[HSE06 ΔSCF on r2SCAN+rVV10 geometries] non-crystalline Al2O3 carrying 7.2 OH per nm² of surface, Si atom (bonded to N and 3 C) of intact adsorbed trimethyl(pyrrolidino)silane, coverage 0.90 per nm² (remark: not checked against measurements; one small patch, and a learned potential made the glass; the surface is metastable, as it has a lower form; a bond of the surface opens): core-level Si 2p3/2 binding-energy shift (relative to Si bonded to N and 3 C in gaseous SiMe3(NC4H8)) = 0.76 eV
[r2SCAN ΔSCF on r2SCAN+rVV10 geometries] non-crystalline SiO2 carrying 4.1 OH per nm² of surface, Si atom (in a molecule with no bond to the surface; bonded to 3 O and C) of intact adsorbed Si(nPr)(OMe)3, coverage 0.69 per nm² (remark: not checked against measurements; one small patch, and a learned potential made the glass; the surface is metastable, as it has a lower form): core-level Si 2p3/2 binding-energy shift (relative to Si bonded to 3 O and C in gaseous Si(nPr)(OMe)3) = 0.33 eV, initial-state part of the Si 2p3/2 shift (relative to Si bonded to 3 O and C in gaseous Si(nPr)(OMe)3) = 0.97 eV, final-state (screening) part of the Si 2p3/2 shift (relative to Si bonded to 3 O and C in gaseous Si(nPr)(OMe)3) = -0.64 eV
[PBEsol ΔSCF on r2SCAN+rVV10 geometries] pristine RuAl (110) facet, Si atom (bonded to 2 H, and to 2 Ru of the surface) of intact adsorbed SiH2, coverage 1.00 per nm² (remark: not checked against measurements; at best metastable, as a reacted form is lower): core-level Si 2p3/2 binding-energy shift (relative to Si bonded to 2 H in gaseous SiH2, after adding the adsorbate-free surface's work function) = -4.80 eV
[PBEsol ΔSCF on r2SCAN+rVV10 geometries] unpassivated silicon (100) in the p(2×2) tilted-dimer structure, Si atom (in ClH2Si; bonded to 2 H and Cl, and to Si of the surface) of reacted SiH2Cl2 (split into ClH2Si (on Si) and Cl (on Si)), coverage 0.85 per nm² (remark: not checked against measurements; other products may be lower): core-level Si 2p3/2 binding-energy shift (relative to Si bonded to 2 H and 2 Cl in gaseous SiH2Cl2) = -2.82 eV
[PBEsol ΔSCF on r2SCAN+rVV10 geometries] bare monoclinic HfO2(-111), Si atom (in C6H16NSi; bonded to 2 H and N, and to O of the surface) of reacted SiH3(NiPr2) (split into C6H16NSi (on O) and H (on Hf)), coverage 0.76 per nm² (remark: not checked against measurements; other products may be lower): core-level Si 2p3/2 binding-energy shift (relative to Si bonded to 3 H and N in gaseous SiH3(NiPr2)) = 0.13 eV
[PBEsol ΔSCF on r2SCAN+rVV10 geometries] clean (0001) surface of ruthenium, Si atom (in Cl2Si; bonded to 2 Cl, and to 3 Ru of the surface) of reacted SiH2Cl2 (split into Cl2Si (on Ru) and 2 × H (on Ru)), coverage 0.99 per nm² (remark: not checked against measurements; other products may be lower): core-level Si 2p3/2 binding-energy shift (relative to Si bonded to 2 H and 2 Cl in gaseous SiH2Cl2, after adding the adsorbate-free surface's work function) = -3.29 eV
[RPBE ΔSCF on r2SCAN+rVV10 geometries] clean (110) surface of molybdenum, Si atom (bonded to 4 F) of intact adsorbed SiF4, coverage 0.89 per nm² (remark: not checked against measurements; at best metastable, as a reacted form is lower): core-level Si 2p3/2 binding-energy shift (relative to Si bonded to 4 F in gaseous SiF4, after adding the adsorbate-free surface's work function) = -4.79 eV
[r2SCAN ΔSCF on r2SCAN+rVV10 geometries] β-Si3N4(0001) with 6.0 NH2 and 6.0 NH per nm², Si atom (in Cl4H2NSi2; bonded to N, Cl and Si, and to N of the surface) of the adsorbed product of the step N-Si(SiCl3)Cl2* + NH3 → N-Si(SiCl3)Cl(NH2)* + HCl (earlier: Si2Cl6 binds at N-H and loses Cl as HCl; SiCl3 = trichlorosilyl), coverage 0.67 per nm² (remark: not checked against measurements; the product may have lower forms): core-level Si 2p3/2 binding-energy shift (relative to Si bonded to 3 Cl and Si in gaseous Si2Cl6) = -3.43 eV, initial-state part of the Si 2p3/2 shift (relative to Si bonded to 3 Cl and Si in gaseous Si2Cl6) = -2.63 eV, final-state (screening) part of the Si 2p3/2 shift (relative to Si bonded to 3 Cl and Si in gaseous Si2Cl6) = -0.80 eV